Calculated properties

r²SCAN with the RPA's correction run on calcite-type AlBO3 [R-3c], neutral O vacancy finished: energy to create a vacancy of the most electronegative constituent (RPA-corrected) = 7.23 eV
r²SCAN with the RPA's correction run on LiMgAg6 [Fm-3m], neutral Ag vacancy finished: energy to create a vacancy of the most electronegative constituent (RPA-corrected) = 1.03 eV
r²SCAN with the RPA's correction run on BRe₂Ta [Cmcm], neutral vacancy on the B sublattice finished: energy to create a vacancy of the most electronegative constituent (RPA-corrected) = 2.78 eV
r²SCAN with the RPA's correction run on HfO₄Sn [Cmmm], neutral vacancy on the O sublattice finished: energy to create a vacancy of the most electronegative constituent (RPA-corrected) = 5.24 eV
r²SCAN with the RPA's correction run on beta-B₂O₃ [Cmc2₁], neutral vacancy on the O sublattice finished: energy to create a vacancy of the most electronegative constituent (RPA-corrected) = 6.26 eV
r²SCAN with the RPA's correction run on schiavinatoite (BNbO₄), neutral vacancy on the O sublattice finished: energy to create a vacancy of the most electronegative constituent (RPA-corrected) = 5.32 eV